{"compound": "Bi3SbO6", "space_group": "Pc, #7", "method": "GGA-PBEsol", "calculated band gap [eV]": 1.85}
{"compound": "Ta5W4Al", "space_group": "P4/mmm, #123", "system": "(110) surface, 6.9 Å film", "method": "HSE06 hybrid DFT", "calculated band gap [eV]": 0.00}